First-principles data

Task: estimate the r²SCAN+U result for Mo4O11 (Pmc21).
Answer: calculated density 3.99 g/cm3, formation energy ΔE_cp relative to the most competing phases 9 meV atom⁻¹ and DOS at the Fermi level 0.02 per eV per atom